BaCu$_2$Sn (space group R-3m), with the lattice vectors of BaAu$_2$Sn by HSE => theoretical band-gap energy 0.00 eV
RbCaSb (space group P4/nmm) by GGA-PBEsol => theoretical band-gap energy 1.60 eV
Y2ScCu3O6 (space group C2/m) by GW (G0W0 from r2SCAN) => theoretical band-gap energy 3.55 eV
ScIn$_2$N$_3$ (space group P-3m1), -1.5% biaxial strain in (0001), no Poisson relaxation by PBE0 => theoretical band-gap energy 3.07 eV
InB$_3$N$_4$ (space group Cm) by GGA-PBEsol => theoretical band-gap energy 0.70 eV
Mg7In (space group P-6m2) by HSE => theoretical band-gap energy 0.00 eV
KAlC$_2$O$_6$ (space group R-3) by WC => theoretical band-gap energy 4.68 eV
strontium nitride fluoride (space group R-3m) by r²SCAN => theoretical band-gap energy 1.94 eV
CdMg$_4$S$_2$Se$_3$ (space group R3m) by r2SCAN+D3(BJ)-ATM => theoretical band-gap energy 2.67 eV
SbScS$_2$Te (space group Cm) by PBE0 => theoretical band-gap energy 1.99 eV
NbCu$_3$ (space group P4/nmm) by HSE => theoretical band-gap energy 0.00 eV
AgGaO2 (space group I-42d) by optB88-vdW (remark: doubtful: the gap is so narrow that the bands may be crossed or inverted) => theoretical band-gap energy 0.06 eV [experiment: AgGaO2 (α, delafossite, R-3m): band gap = 2.38 eV]
NbV$_5$Sn$_2$ (space group P-4m2) by GGA-PBEsol => theoretical band-gap energy 0.00 eV
MgZn$_2$S$_3$ (space group I-4m2), shear strain of +2.25% between the [001] and [110] directions by r2SCAN0 => theoretical band-gap energy 4.60 eV
CuHg$_2$InSe$_4$ (space group Cm) by HISS => theoretical band-gap energy 0.68 eV
Sc$_2$InN (space group R-3m) by r2SCAN+D3(BJ)-ATM => theoretical band-gap energy 0.00 eV
Rb$_6$OTe$_2$ (space group P-3m1), with the lattice vectors of Cs$_6$OTe$_2$ by GGA-PBEsol => theoretical band-gap energy 1.25 eV
ordered Al$_{0.5}$In$_{0.5}$S (space group R-3m) by r2SCAN+rVV10 => theoretical band-gap energy 0.00 eV
In$_3$AlSb$_2$As$_2$ (space group Pmm2) by r²SCAN => theoretical band-gap energy 0.22 eV
Zr3NbGa2C2 (space group P3m1), on the lattice of Zr3NbAl2C2 by HSE => theoretical band-gap energy 0.00 eV
ScInS$_3$ (space group P2$_1$/m), under uniaxial strain of +1.5% in the [010] direction, other dimensions fixed by DD-RSH-CAM => theoretical band-gap energy 3.40 eV
ordered Cd$_{0.5}$Zn$_{0.5}$O (space group Pmn2$_1$) by HSE => theoretical band-gap energy 1.61 eV
L12 Cu$_3$Al by AM05 => theoretical band-gap energy 0.00 eV
NiPtBr$_6$ (space group R-3) by HSEsol (remark: not the ground state) => theoretical band-gap energy 1.59 eV
NbCdBr4 (space group C2/m), on the lattice of NbCdI4 by HSE06+D3(BJ) => theoretical band-gap energy 0.00 eV
Cd2GaPN4 (space group Pmn21), on the lattice of Cd2InPN4 by SOGGA11-X => theoretical band-gap energy 3.56 eV
1T-niobium diselenide, shear strain of +5.4% between the [11-20] and [0001] directions by HSE06+D3(BJ) => theoretical band-gap energy 0.00 eV [experiment: unstrained NbSe2 (P63/mmc): band gap = 0 eV (a metal, no gap)]
BeCd$_3$S$_2$Se$_2$ (space group R3m), +1% (10-10) biaxial strain by HSE => theoretical band-gap energy 1.71 eV
SnPtS$_2$Te$_2$ (space group P3m1), -1% (0001) biaxial strain by SCAN => theoretical band-gap energy 0.00 eV
NbW7 (space group P4/mmm) by r²SCAN => theoretical band-gap energy 0.00 eV
ordered AlAs$_{0.25}$Sb$_{0.75}$ (space group Amm2), at 1 gigapascals by DD-RSH-CAM => theoretical band-gap energy 1.07 eV
cubic boron phosphide, uniaxially strained by -1.6% along [001] by LDA => theoretical band-gap energy 0.87 eV [experiment: unstrained BP (adamantine, F-43m): band gap = 2.0 eV (300 K)]